{"formula": "SrSb2HfO6", "sg": "R3", "xc": "PBEsol", "remark": "without LO-TO splitting", "maximum zone-center phonon frequency (no LO-TO splitting) [cm^-1]": 676}
{"formula": "SrCa3O4", "sg": "Pm-3m", "xc": "PBEsol+D3(BJ)", "remark": "without LO-TO splitting", "maximum zone-center phonon frequency (no LO-TO splitting) [cm^-1]": 409}
{"formula": "SnHgPb2Te4", "sg": "P4mm", "xc": "LDA", "remark": "without LO-TO splitting", "maximum zone-center phonon frequency (no LO-TO splitting) [cm^-1]": 112}
{"formula": "LuY3Mg2", "sg": "P4/mmm", "xc": "MACE-MPA-0 (machine-learned potential)", "remark": "without LO-TO splitting", "maximum zone-center phonon frequency (no LO-TO splitting) [cm^-1]": 205}
{"formula": "CuPt2As", "sg": "Fm-3m", "xc": "PBEsol", "remark": "without LO-TO splitting", "maximum zone-center phonon frequency (no LO-TO splitting) [cm^-1]": 178}
{"formula": "YAuTe2", "sg": "R-3m", "xc": "LDA", "remark": "without LO-TO splitting", "maximum zone-center phonon frequency (no LO-TO splitting) [cm^-1]": 231}
{"formula": "SnSrK2Te4", "sg": "I-42m", "case": "uniaxial [100] strain of -0.75%", "xc": "PBEsol", "remark": "without LO-TO splitting", "maximum zone-center phonon frequency (no LO-TO splitting) [cm^-1]": 175}
{"formula": "GaHg2AgTe4", "sg": "I-42m", "case": "biaxial ε_∥ = -1.2%, (001) plane", "xc": "PET-OMAD-S+D3(BJ) (machine-learned potential)", "remark": "without LO-TO splitting", "maximum zone-center phonon frequency (no LO-TO splitting) [cm^-1]": 206}